Computed values

| crystal | space group | theory | remark | maximum zone-center phonon frequency (no LO-TO splitting) [cm⁻¹] |
|---|---|---|---|---|
| BeHgZn2S3Se | Cm, No. 8 | PET-OMat-S (machine-learned potential) | without LO-TO splitting | 489 |